crystal & space group & case & functional & remark & result \\
\hline
NiAl & Pm-3m & step along [011] on the Al-ended (100) surface, unreconstructed, one layer high, from the vicinal (3 -1 1) surface with terraces 6.1 Å wide, second lowest-energy edge termination in PBEsol at midway chemical potentials, whose least coordinated atom is Al with 6 neighbours, stoichiometric, for the Ni atom with 10 neighbours within 2.98 Å & GGA-PBEsol & - & outward displacement from the bulk position normal to the vicinal surface -0.01 angstrom; mean bond strain with respect to the bulk crystal -1.5 %; occupied d-band center relative to the Fermi level -2.51 eV \\
Ta & Im$\bar{3}$m, #229 & ledge along [1$\bar{1}$1] on the (110)-oriented surface, unreconstructed, one layer high, from the vicinal (5 4 -1) surface with terraces 12.1 Å wide, mean over the Ta atoms with 10 neighbours within 3.41 Å & GGA-PBEsol & - & outward displacement from the bulk position normal to the vicinal surface -0.09 angstrom; mean bond strain with respect to the bulk crystal -1.3 %; occupied d-band center relative to the Fermi level -1.58 eV \\
Mo & Im$\bar{3}$m, #229 & ledge along [1$\bar{1}$0] on the (110)-oriented surface, unreconstructed, one layer high, from the vicinal (7 7 -2) surface with terraces 10.9 Å wide, for the Mo atom with 11 neighbours within 3.25 Å & GGA-PBEsol & - & outward displacement from the bulk position normal to the vicinal surface 0.00 angstrom; mean bond strain with respect to the bulk crystal -0.7 %; occupied d-band center relative to the Fermi level -2.50 eV \\
NiSi2 & - & open step along [11-2] on the (111) surface, fluorite structure, unreconstructed, terrace ending in a whole Si-Ni-Si layer, one layer high, from the vicinal (021) surface with terraces 3.8 Å wide, lowest-energy edge termination in PBEsol at midway chemical potentials, whose least coordinated atom is Si with 6 neighbours, with 1 more Si atom per period than the crystal and its terraces would have, mean over the Si atoms with 8 neighbours within 2.80 Å & GGA-PBEsol & - & outward displacement from the bulk position normal to the vicinal surface 0.17 angstrom; mean bond strain with respect to the bulk crystal 2.0 % \\
RuAl & Pm$\bar{3}$m, #221 & [010]-oriented step edge on the aluminum-terminated (100) face, unreconstructed, one layer high, from the vicinal (301) surface with terraces 8.9 Å wide, second lowest-energy edge termination in PBEsol at midway chemical potentials, whose least coordinated atom is Al with 8 neighbours, with 0.5 fewer Al atoms per period than the crystal and its terraces would have, for the Ru atom with 10 neighbours within 3.09 Å & GGA-PBEsol & - & outward displacement from the bulk position normal to the vicinal surface -0.05 angstrom; mean bond strain with respect to the bulk crystal -1.4 %; occupied d-band center relative to the Fermi level -1.95 eV \\
Cu & Fm-3m & (310) surface, 15.8 Å slab, relaxed in the 1×1 cell, cut between atomic planes 0.56 Å apart, for the Cu atom 0.98 Å below the outermost atom & r²SCAN & - & atomic displacement along the outward surface normal from the bulk-truncated position 0.01 angstrom; displacement parallel to the surface from the ideal bulk site 0.01 angstrom; net Bader charge -0.01 e; closest Cu–Cu separation 2.503 angstrom \\
CoSi2 & - & B step (close-packed, with a triangular microfacet) on the (111) surface, fluorite structure, unreconstructed, terrace ending in a whole Si-Co-Si layer, one layer high, from the vicinal (110) surface with terraces 4.3 Å wide, second lowest-energy edge termination in PBEsol at midway chemical potentials, whose least coordinated atom is Si with 3 neighbours, with 1 more Si atom per period than the crystal and its terraces would have, for the Si atom with 3 neighbours within 2.76 Å & GGA-PBEsol & - & outward displacement from the bulk position normal to the vicinal surface -0.34 angstrom; mean bond strain with respect to the bulk crystal -3.0 % \\
WSi$_{2}$ & - & ledge along [1$\bar{1}$0] on the (110)-oriented surface, C11b structure, unreconstructed, one layer high, from the vicinal (1 1 -1) surface with terraces 7.8 Å wide, third lowest-energy edge termination in PBEsol at midway chemical potentials, whose least coordinated atom is W with 5 neighbours, with 1 fewer Si atom per period than the crystal and its terraces would have, for the W atom with 5 neighbours within 3.13 Å & GGA-PBEsol & - & outward displacement from the bulk position normal to the vicinal surface -0.17 angstrom; mean bond strain with respect to the bulk crystal -4.0 %; occupied d-band center relative to the Fermi level -2.05 eV \\
Rh & Fm$\bar{3}$m, #225 & ledge along [010] on the (100)-oriented surface, unreconstructed, one layer high, from the vicinal (501) surface with terraces 9.4 Å wide, for the Rh atom with 11 neighbours within 3.20 Å & GGA-PBEsol & - & outward displacement from the bulk position normal to the vicinal surface 0.03 angstrom; mean bond strain with respect to the bulk crystal -0.8 %; occupied d-band center relative to the Fermi level -3.00 eV \\
Al(310) slab & Fm$\bar{3}$m, #225 & 15.8 Å slab, relaxed in the 1×1 cell, cut between atomic planes 0.63 Å apart, for the outermost Al atom & r²SCAN & - & atomic displacement along the outward surface normal from the bulk-truncated position -0.12 angstrom; displacement parallel to the surface from the ideal bulk site 0.05 angstrom; net Bader charge -0.06 e; closest Al–Al separation 2.741 angstrom \\
Al3Sc & - & B step (close-packed, with a triangular microfacet) on the (111) surface, L12 structure, unreconstructed, one layer high, from the vicinal (221) surface with terraces 8.3 Å wide, second lowest-energy edge termination in PBEsol at midway chemical potentials, whose least coordinated atom is Al with 7 neighbours, with 0.33 fewer Sc atoms per period than the crystal and its terraces would have, for the Al atom with 11 neighbours within 3.46 Å & GGA-PBEsol & - & outward displacement from the bulk position normal to the vicinal surface 0.20 angstrom; mean bond strain with respect to the bulk crystal 0.4 % \\
RhAl(100) slab & Pm$\bar{3}$m, #221 & 17.9 Å slab, relaxed in the 1×1 cell, cut between atomic planes 1.49 Å apart, with Al outermost on one side and Rh on the other, on the side cut with Al outermost, for the outermost Al atom & r²SCAN & r2SCAN probably overstates the clean faces' magnetism & atomic displacement along the outward surface normal from the bulk-truncated position 0.00 angstrom; displacement parallel to the surface from the ideal bulk site 0.00 angstrom; net Bader charge 1.35 e; d$_{min}$(Al-Rh) 2.541 angstrom; site-resolved magnetic moment 0.08 Bohr magnetons \\
Ir & Fm$\bar{3}$m, #225 & non-close-packed step running along [11$\bar{2}$] on the (111) surface, unreconstructed, one layer high, from the vicinal (465) surface with terraces 13.6 Å wide, for the Ir atom with 11 neighbours within 3.25 Å & GGA-PBEsol & - & outward displacement from the bulk position normal to the vicinal surface 0.06 angstrom; mean bond strain with respect to the bulk crystal 0.0 %; occupied d-band center relative to the Fermi level -3.60 eV \\
Ru & P6$_{3}$/mmc, #194 & ledge along [0001] on the (10$\bar{1}$0)-oriented surface, unreconstructed, terrace ending in a close pair of planes, one layer high, from the vicinal (3-1-20) surface with terraces 6.7 Å wide, lowest-energy edge termination in PBEsol, whose least coordinated atom is Ru with 7 neighbours, for the Ru atom with 10 neighbours within 3.15 Å & GGA-PBEsol & - & outward displacement from the bulk position normal to the vicinal surface -0.03 angstrom; mean bond strain with respect to the bulk crystal -1.1 %; occupied d-band center relative to the Fermi level -3.14 eV \\
Ag & Fm-3m & step along [001] on the (110) surface, unreconstructed, one layer high, from the vicinal (650) surface with terraces 15.8 Å wide, mean over the Ag atoms with 7 neighbours within 3.44 Å & GGA-PBEsol & - & outward displacement from the bulk position normal to the vicinal surface -0.11 angstrom; mean bond strain with respect to the bulk crystal -1.7 %; occupied d-band center relative to the Fermi level -4.03 eV \\
WC(11$\bar{2}$0) slab & P$\bar{6}$m2, #187 & WC-type structure, 16.0 Å slab, relaxed in the 1×1 cell, cut between atomic planes 1.46 Å apart, with W and C outermost on both sides, for the C atom 1.34 Å below the outermost atom & r²SCAN & r2SCAN probably overstates the clean faces' magnetism & atomic displacement along the outward surface normal from the bulk-truncated position 0.00 angstrom; displacement parallel to the surface from the ideal bulk site 0.02 angstrom; net Bader charge -1.48 e; d$_{min}$(C-W) 2.174 angstrom; site-resolved magnetic moment 0.00 Bohr magnetons \\